First-principles data

Compound; Space group; Case; Method; Result
FOY; P2/c; (11-1)-oriented surface; r2SCAN; γ_surf 1.1 J/m²
FNTh; R-3m; -; r2SCAN; "αV/3 at room temperature (r2SCAN, full QHA) 10.7 10⁻⁶/K; proportion of the positive part of the thermal expansion coefficient α at room temperature cancelled by phonons with Grüneisen parameter γ < 0, from the r2SCAN functional 0.00 %; minimum principal CTE α_min at room temperature (r2SCAN) 8.0 10⁻⁶/K; maximum directional CTE α_max (r2SCAN, 300 K) 14.0 10⁻⁶/K; r2SCAN thermal expansion anisotropy α_max − α_min over the three axes at room temperature 6.0 10⁻⁶/K"
Ir3RhZn2Zr2; Pn-3m; -; r2SCAN; formation energy from the elements -0.8 eV per atom
CaGa3NaP4; P222_1; -; r2SCAN; net spin moment 0.0 μB/atom